With r2SCAN molecular dynamics, we obtain for the recoil ejection of H from the surface of Ge(100)-(2×1):H with one H per dimer Ge atom (outermost H atom with 1 H-Ge bond to the surface, 3.311 eV recoil along the outward surface normal, 1.28 nm² cell, 0 K, single trajectory) a maximum restoring force F_max on H of 2.62 eV/Å, a height gained by the hydrogen atom at the force maximum of 0.53 Å, an exit angle relative to the surface normal as the hydrogen breaks free of 26 degrees, an in-plane E_k of the H recoil as it escapes the surface of 0.04 eV, a kinetic energy E_k of the slab as the hydrogen atom comes free of the surface of 0.02 eV and a maximum atomic displacement in the slab as the H atom clears the surface of 0.03 Å.
With PBEsol on r2SCAN+rVV10 geometries, we obtain for a vacancy of O at the head-to-tail 90° domain wall on (011) in polar orthorhombic (Pca21) HfO2 (a twin that exchanges b and c, by the operation (a,c,b), charge 0, defect at (0.25, 0.75, 0.25) of the non-polar parent's cell, O site 3-fold in one domain and 4-fold in the other, one defect per 74 Å² of wall, wall moving with oxygen staying in its cation tetrahedron) (remark: not checked against measurements) a domain-wall motion barrier without the defect, for the same wall area of 0.079 eV.
With HSE06 hybrid DFT, we obtain for an iron substitutional on gallium next to lithium at an interstitial site in wurtzite GaN (space group P6₃mc) (minimum-energy configuration at every charge state) (remark: not checked against measurements) a relaxation volume of the defect with charge 0 of 7.2 Å^3, a formation energy sensitivity to equibiaxial tensile strain in the (001) plane for the defect with charge 0, ∂E_form/∂ε of -132 meV/%, a dE_f/dε for uniaxial stress ∥ [100] (ε > 0 in tension, q = 0, min. over orientations) of -59 meV/% and a dE_f/dε for uniaxial stress ∥ [100] (ε > 0 in tension, q = 0, max. over orientations) of -38 meV/%.
Calculations on a C atom (bonded to 3 H and N; one of 4 alike) of intact adsorbed SiMe2(NMe2)2 on uncovered (110) face of tungsten (at a coverage of 0.88/nm²) with r2SCAN ΔSCF on r2SCAN+rVV10 geometries (remark: not checked against measurements; at best metastable, as a reacted form is lower) yield a work-function-corrected C 1s BE shift (adsorbate-free surface Φ added) relative to C bonded to 3 H and N in gas-phase Me2Si(NMe2)2 of -0.17 eV.
With HSE06 (partly with r2SCAN force constants) + T-matrix and Boltzmann transport, we obtain for a zinc substitutional on silicon in 4H-SiC (4H polytype, Si(h) site, q = -1, 1 unpaired electron, no phonon-carrier scattering, defect concentration 1×10²⁰ cm⁻³, directionally averaged) (remark: the same calculation in r2SCAN missed its lab check on dopants that give free carriers; the defect's scattering is probably a little low; leaves out scattering by the defect's spin or reorientation; rough, as its electronic state depends on the k-points) a phonon heat conductivity at a temperature of 200 K of 308 W/mK, a phonon heat conductivity at a temperature of 400 K of 138 W/mK and a phonon heat conductivity at a temperature of 600 K of 94.7 W/mK.
Calculations on an O atom (bonded to 1 In and 2 Ga at 1.84 to 2.07 Å) in amorphous In-Ga-O with In:Ga = 1:5 (quenched, defect-free, sample ID 4) with r2SCAN with semicore states (remark: such values missed their lab check; a learned potential made the glass) yield a C_Q(¹⁷O) of 4.63 MHz.
With PBEsol ΔSCF on HSE06 geometries, we obtain for an O atom (bonded to 3 Zr at 2.04 to 2.48 Å; 2.4 Å from the defect's centre; 3.7 Å into the amorphous Hf0.5Zr0.5O2 from the SiO2/Hf0.5Zr0.5O2 interface nearest the channel's lower face) at an O vacancy (charge 0; 2.8 Å into the amorphous Hf0.5Zr0.5O2 from the SiO2/Hf0.5Zr0.5O2 interface nearest the channel's lower face) in a stack of Si(001)/SiO₂/Hf₀.₅Zr₀.₅O₂ stack (remark: atoms' shifts narrowly missed their lab check; one small model of the interface; without the defect, a final state kept from drawing electrons into an empty level; a final state kept from drawing electrons into an empty level) an O 1s core-level shift relative to the same atom in the defect-free structure of -0.05 eV, an initial-state term of ΔE_B(O 1s) relative to the same atom in the defect-free model of 0.03 eV and a core-hole screening contribution to the O 1s shift with respect to the same atom in the absence of the defect of -0.08 eV.
Calculations on the band of the O-H stretch of weakly hydrogen-bonded OH bonded to Si (one mode per cell) at the reacting site before the step O-SiMe3* + SiH(NMe2)3 → O-SiH(NMe2)2* + SiMe3(NMe2) (earlier: SiMe3(NMe2) binds at O-H and loses NMe2 as HNMe2) on α-cristobalite SiO2(101) with 4.9 single silanols per nm² (1.6 nm² cell) with r2SCAN+rVV10 yield a bond length averaged over the stretching bonds of 0.968 Å, an axial component of the bond's Cartesian interatomic force constant of 47.1 eV/Å² and a d(H···O) of 2.30 Å.